First-principles data

* amorphous InGaZnO4, O atom (bonded to 2 Ga and 1 Zn; to 2 Ga and 2 Zn without the defect; 2.74 Å from the defect) at an O vacancy holding two H (charge 0; as two H on metals; the missing O was bonded to 1 In and 2 Ga; nearest metals Ga at 2.0 Å, Ga at 2.0 Å, In at 2.4 Å, Zn at 2.9 Å and Zn at 3.0 Å): LAK on r2SCAN geometries (remark: such values missed their lab check; a learned potential made the glass) ¹⁷O quadrupole coupling constant (C_Q) 3.38 MHz